Calculated properties

| Compound | Symmetry | Case | Functional | Remark | Result | expt. |
|---|---|---|---|---|---|---|
| lautite (AsCuS) | - | neutral sulfur vacancy, 24-atom simulation cell, with respect to the elemental phases | PET-MAD-S 1.6 (machine-learned potential) | - | formation energy 2.1 eV | - |
| (11-20) BGaNP surface | R3m | thickness t = 4.8 Å | PET-OMAD-S+D3(BJ) (machine-learned potential) | - | surface energy 1.9 J/m² | - |
| Al2As2GaSb | Cm | - | PET-OMAD-S (machine-learned potential) | - | lowest optical phonon at the zone centre (negative if imaginary) 69.78 cm⁻¹ | - |
| B4BaCu4O12Sr | I422 | - | HSE06 | not the ground state | largest spin moment on one atom 0.700 μB | - |
| InAlPSb | R3m | (11-20) surface, 8.5 Å film | revPBE | doubtful: it includes the strain energy of another functional's geometry | surface energy 0.2 J/m² | - |
| HfSn | P213 | (001) surface, 5.6 Å film | PBEsol | - | mean distance to the nearest neighbour 2.889 Å; distance between the film's outermost nuclei 3.687 Å; shortest distance between two atoms 2.874 Å | - |
| C2SiTi | P3m1 | silicon-site antimony (site 1 of 2), 1 out of 8 | r2SCAN | - | lattice constant a 3.225 Å; lattice constant c 10.68 Å; mean distance from the doped site to its 4 nearest neighbours 2.105 Å; change in volume per atom 2.656 % | - |
| (11-20) WC-type vanadium carbide surface | - | thickness t = 5.6 Å | r2SCAN | - | theoretical band gap 0.0 eV | bulk VC (NaCl type, Fm-3m): band gap = 0 eV (a metal, no gap) |
| Pd2AuSn2 | P3m1 | (11-20) surface, 8.9 Å film | PBEsol | - | work function 4.6 eV | - |
| GaInSe2 | R3m | sheet, 3-layer stack | PBE+D3(BJ) | doubtful | ionization potential 5.6 eV | - |
| Ge2HfO8Zr | P2 | - | PBE | - | volume 13 Å³ per atom | - |
| (001) rutile-type ruthenium dioxide surface | - | thickness t = 4.6 Å | LDA | - | work function 4.8 eV | RuO2 (P42/mnm): work function = 5.1 eV |
| Al7GaN8 | Cmmm | aluminum-site cadmium (site 1 of 4), 1 out of 14 | PBEsol | - | lattice constant a 5.808 Å; lattice constant b 8.266 Å; lattice constant c 5.826 Å; mean distance from the doped site to its 6 nearest neighbours 2.208 Å; change in volume per atom 3.774 % | - |
| O4Pb3Sn | Pm | sheet, 1 monolayer | rev-vdW-DF2 | - | cleavage energy 0.3 J/m² | - |
| Na2NbO6Ta | Fm-3m | - | MACE-MPA-0+D3(BJ) (machine-learned potential) | - | bulk modulus 188 GPa | - |
| TiSnS2Se2 | C2/m | sheet, 1 layer | PBE+D3(BJ) | - | density of states within about 0.2 eV of the Fermi level 0.216 states/eV per atom | - |